Computed values

crystal, case, functional, remark, "segregation energy at the most favorable site relative to the corresponding bulk CoSi2 site, negative if segregating [eV]"
interstitial F at the Σ5 (310)[001] symmetric tilt grain boundary in fluorite CoSi2, 1.12 solute atoms/nm², RPBE, not checked against measurements; a lower structure may exist, -2.45